Calculated properties

bare monoclinic-phase ZrO₂ (1̄11) substrate, surface O atom (bonded to 2 Zr, and to Ge of the adsorbate; 0.1 Å above the adsorbate-free surface's top heavy atom) beside reacted GeCl4 (split into Cl3Ge (on O and Zr) and Cl (on Zr)), adsorption density 0.75 nm⁻²
functional: r2SCAN+rVV10
remark: other products may be lower
shortest O–Zr bond: 2.20 Å
maximum O–Zr bond length: 2.28 Å
O–Ge bond length to the adsorbate: 1.72 Å